r2SCAN+rVV10 run on charge-compensated Er-doped tetragonal HfO2 (P42/nmc) with Er on 18.8% of cation sites and vacancies on 4.69% of O sites, fully relaxed Hf26Er6O61 supercell, one special quasi-random structure (remark: the tetragonal cell is distorted, and is tetragonal only on average; the cell is held, and may deform if free; nearer to cubic than to tetragonal) finished: effective polar phonon frequency = 212 cm-1
r2SCAN+rVV10 run on tetragonal (P42/nmc) Hf0.5Zr0.5O2 with Te on 12.5% of the cation sites, stress-free, one quasi-random Hf14Zr14Te4O64 cell (remark: the tetragonal cell is distorted, and is tetragonal only on average; the cell is held, and may deform if free) finished: effective polar phonon frequency = 195 cm-1
r2SCAN+rVV10 run on charge-compensated Tm-doped tetragonal HfO2 (P42/nmc) with Tm on 12.5% of cation sites and vacancies on 3.12% of O sites, fully relaxed Hf28Tm4O62 supercell, one special quasi-random structure (remark: the tetragonal cell is distorted, and is tetragonal only on average; the cell is held, and may deform if free; the atoms moved further after the cell was relaxed, which leaves some stress; nearer to cubic than to tetragonal) finished: effective polar phonon frequency = 266 cm-1
r2SCAN+rVV10 run on Ga+Nb co-substituted HfO2 with the tetragonal P42/nmc structure (cation-site fractions: 12.5% Ga, 12.5% Nb), fully relaxed Hf24Ga4Nb4O64 supercell, one special quasi-random structure (remark: the tetragonal cell is distorted, and is tetragonal only on average; the cell is held, and may deform if free) finished: effective polar phonon frequency = 205 cm-1
r2SCAN+rVV10 run on lanthanum-doped monoclinic Hf0.5Zr0.5O2, S.G. P21/c, 6.25% cation-site doping, O-site vacancies 1.56% compensating and 1.56% uncompensated, fully relaxed Hf15Zr15La2O62 supercell, one special quasi-random structure (remark: the gap is narrow, which makes responses unsure) finished: effective polar phonon frequency = 333 cm-1
r2SCAN+rVV10 run on lanthanum–silicon co-doped tetragonal HfO2 (P42/nmc), on 6.25% and 3.12% of cation sites respectively, with 1.56% of O sites vacant as compensation, fully relaxed Hf29La2SiO63 supercell, one special quasi-random structure (remark: the tetragonal cell is distorted, and is tetragonal only on average; the cell is held, and may deform if free) finished: effective polar phonon frequency = 137 cm-1
r2SCAN+rVV10 run on lanthanum–gallium co-doped tetragonal Hf0.5Zr0.5O2 (P42/nmc), on 3.12% and 3.12% of cation sites respectively, with 1.56% of O sites vacant as compensation, fully relaxed Hf15Zr15LaGaO63 supercell, one special quasi-random structure (remark: the cell is held, and may deform if free) finished: effective polar phonon frequency = 193 cm-1
r2SCAN+rVV10 run on Al+V co-substituted ZrO2 with the tetragonal P42/nmc structure (cation-site fractions: 9.38% Al, 9.38% V), fully relaxed Zr26Al3V3O64 supercell, one special quasi-random structure (remark: the tetragonal cell is distorted, and is tetragonal only on average; the cell is held, and may deform if free) finished: effective polar phonon frequency = 245 cm-1
r2SCAN+rVV10 run on tetragonal (P42/nmc) Hf0.5Zr0.5O2 with Al on 6.25% of the cation sites, compensating vacancies on 1.56% of the O sites and uncompensated vacancies on 3.12% of the O sites, stress-free, one quasi-random Hf15Zr15Al2O61 cell (remark: the cell is held, and may deform if free) finished: effective polar phonon frequency = 169 cm-1
r2SCAN+rVV10 run on tetragonal (P42/nmc) ZrO2 with La on 12.5% of the cation sites and compensating vacancies on 3.12% of the O sites, with the dopants filling adjacent cation planes in turn, normal to the polar phase's a axis, Zr28La4O62 supercell, cell shape and volume relaxed to zero stress (remark: the tetragonal cell is distorted, and is tetragonal only on average; the cell is held, and may deform if free) finished: effective polar phonon frequency = 198 cm-1
r2SCAN+rVV10 run on charge-compensated Be-doped tetragonal HfO2 (P42/nmc) with Be on 3.12% of cation sites and vacancies on 1.56% of O sites, fully relaxed Hf31BeO63 supercell, one special quasi-random structure (remark: the tetragonal cell is distorted, and is tetragonal only on average; the cell is held, and may deform if free) finished: effective polar phonon frequency = 215 cm-1
r2SCAN+rVV10 run on Ti-doped t-ZrO2 (P42/nmc, 9.38% Ti on cation sites), fully relaxed Zr29Ti3O64 supercell, one special quasi-random structure (remark: the cell is held, and may deform if free) finished: effective polar phonon frequency = 210 cm-1
r2SCAN+rVV10 run on tetragonal (P42/nmc) HfO2 with Al on 12.5% of the cation sites and compensating vacancies on 3.12% of the O sites, with the dopants filling adjacent cation planes in turn, normal to the polar phase's a axis, Hf28Al4O62 supercell, cell shape and volume relaxed to zero stress (remark: the tetragonal cell is distorted, and is tetragonal only on average; the cell is held, and may deform if free) finished: effective polar phonon frequency = 253 cm-1